Simulation summary

At the transition-state theory on r2SCAN+rVV10 (no better than guessing on published processes) level, the initial uptake of tetrakis(ethylmethylamido)hafnium after the inhibitor 3-hexyne (100 Pa; a layer with a one-molecule gap in each cell wherever it stays) on bare W(110) versus amorphous Si3N4 with 4.3 NH2 and 4.3 NH per nm² (precursor at 10 Pa) (remark: this method missed its lab check on sticking probabilities; first steps on ideal surfaces, not a film's selectivity; one patch of a glass that a learned potential made; the slab has a lower form; this approach missed its lab check on selectivity; uptake on W(110) is rough) shows a log10 of the uptake rate ratio of W(110) to Si3N4 at 150 °C of -6.1, a log10 of the uptake rate ratio of W(110) to Si3N4 at 250 °C of -5.6 and a log10 of the uptake rate ratio of W(110) to Si3N4 at 350 °C of -5.0.